With harmonic transition-state theory on r²SCAN+rVV10//rev-vdW-DF2, we obtain for the reaction CO* → C* + O* on Si-terminated CoSi2(111) precovered with 3.6 CO per nm² (A = 1.12 nm²) (remark: the same calculation in rev-vdW-DF2 missed its lab check on clean surfaces' barriers) a log10 of the forward rate constant in s⁻¹ at 200 °C of -13.8, a log10 of the forward rate constant in s⁻¹ at 300 °C of -9.3, a log10 of the forward rate constant in s⁻¹ at 400 °C of -6.1, a log10(k_rev/s⁻¹) at 300 °C, per site at unit coverages of 5.9 and a log10 of the reactive sticking probability at 300 °C, assuming no blocking by the layer of -16.5.
With ωB97X-D3(BJ), we obtain for the reactant complex of the gas-phase reaction Ru(C2H5)Cp(CO)2 + C6H5OH → Ru(OC6H5)(C2H5)(CO)2 + CpH (singlet; second reactant: a molecular model of a phenolic hydroxyl; surface modeled: an oxidised carbon mask, or a resist) a H–C distance (bond formed in the reaction) of 4.00 Å and a H-C MBO (bond formed on reaction) of 0.00.
Calculations on decohesion at a (110) layer of tin atoms substituting for copper in Cu (Fm-3m, No. 225) (tin sheet concentration 2.77/nm², equivalent to 1 in every 4 primitive planar cells, neutral supercell, split at an interlayer distance of 1.26 Å and then relaxed, Sn on the exposed face) with r2SCAN meta-GGA yield a Bader charge on Sn of 0.26 e, a shortest tin-copper distance of 2.605 Å and a vertical position of Sn with respect to the outermost host atom (positive outward) of 0.47 Å.
Calculations on the reaction In-O + HF → In-F + H-O of one molecule with one In-O bond in amorphous-phase In2O3 (at one 2.18 Å bond picked as typical, with the attacked In bonded to 6 O, and the leaving O to 4 In at angles of 102°, 104° and 128° to the bond, in the product) with r²SCAN+rVV10 (remark: a learned potential made the glass; other bonds change too; the molecule falls apart with no barrier) yield a d(In–O) between the attacked and leaving atoms of 3.27 Å, a distance of the molecule's fluorine atom from the attacked indium atom of 2.30 Å, a d(F_molecule–H_transferred) of 2.28 Å and a r(leaving O···transferred H) of 1.00 Å.
Calculations on one Ti atom on a free-standing graphene membrane with a N-substituted one-ring nanopore (6 C atoms missing, 6 rim atoms replaced by N) with RPBE on r²SCAN+rVV10 geometries (remark: the same calculation in r2SCAN+rVV10 missed its lab check) yield an adsorption energy at the most stable site, relative to the isolated atom (positive = bound) of 6.14 eV and a most favorable site energy, adatom on the perfect sheet as reference of -5.02 eV.
Calculations on arsenic on a lattice site (As_C) in diamond (C) (charge 0, spin 1/2, about C3v symmetry, nucleus: C with 4 C at 1.54 Å, 6.13 Å from the atom with the most spin) with r²SCAN on HSE06 geometries (remark: the cell is far too small for this state; in a test radical the isotropic part was over 25% off the all-electron value) yield an A_iso(¹³C) of 27.1 MHz and a b(¹³C) (where A∥ = a + 2b) of 0.01 MHz.
Calculations on gaseous IrF4 (name: iridium tetrafluoride) with PBE0-D3(BJ)//ωB97X-D3(BJ) (remark: not checked against measurements; a ground state's spin is unsure) yield an IE_ad of 12.02 eV.
Calculations on delta-Pd2Al3 with r2SCAN meta-GGA (remark: not checked against measurements) yield a resistivity–mean free path product for transport along a, constant-λ approximation of 12.9 ×10⁻¹⁶ Ω m², a product of bulk resistivity and electron mean free path for current along c, with constant mean free path of 19.6 ×10⁻¹⁶ Ω m² and a directionally averaged resistivity–mean free path product, constant-λ approximation of 14.6 ×10⁻¹⁶ Ω m².